r2SCAN+rVV10 predicts that a free-standing (0001) film of 6 cation layers cut from wurtzite (P63mc) GaN (bare) (remark: not checked against measurements) has an average cation Bader charge in cation layer 1 (counted from the positive polar surface) of 1.27 e, an average cation Bader charge in cation layer 2 (counted from the positive polar surface) of 1.61 e, an average cation Bader charge in cation layer 3 (counted from the positive polar surface) of 1.62 e, an average cation Bader charge in cation layer 4 (counted from the positive polar surface) of 1.63 e, an average cation Bader charge in cation layer 5 (counted from the positive polar surface) of 1.64 e and an average cation Bader charge in cation layer 6 (counted from the positive polar surface) of 1.66 e.

r2SCAN+rVV10 gives antipolar orthorhombic (Pbca) Hf0.5Zr0.5O2 doped with 6.25 cat.% Ga, charge-compensated by oxygen vacancies on 1.56% of the O sites (in-plane lattice fixed to the polar phase's (111) plane at +1% biaxial strain, most stable orientation of this phase, one Hf15Zr15Ga2O63 special quasirandom structure) (remark: not checked against measurements) a theoretical electronic band gap (counting any defect levels) of 4.2 eV.

scalar-relativistic ωB97M-V gives a free pair of neutral selenium and tungsten atoms (most stable electronic state found, E = 0 for the dissociated atoms) (remark: not checked against measurements; lacks spin-orbit coupling, which matters here) an interaction energy ΔE_int at 1.6 Å of 9.348 eV, an interaction energy ΔE_int at 1.8 Å of 0.207 eV, an interaction energy ΔE_int at 2 Å of -3.102 eV and an interaction energy ΔE_int at 2.2 Å of -3.711 eV.

rev-vdW-DF2 gives the surface reaction Cu(acac)2(ads) + H(ads) → Cu(acac)(ads) + Hacac(ads) on Cu(111) (Hacac: acetylacetone (enol), acac: acetylacetonate) (remark: the saddle is only one stage's, and another may be higher; DFT didn't follow the whole path) a Cu-O bond length in the transition state (breaking bond) of 2.03 angstrom, an O–H distance in the transition state, forming bond of 1.48 angstrom, an imaginary frequency of the transition state (magnitude, rigid slab) of 793 1/cm, a net charge on the adsorbate at the saddle point (Bader partitioning) of -0.37 e and a ZPE correction to E_a,fwd of -0.04 eV.